Formula	Symmetry	Functional	E$_{vac}$ − E$_F$ [eV]
B1 Hf3 N2(0 1 0) surface	Immm	DFT-r2SCAN	3.11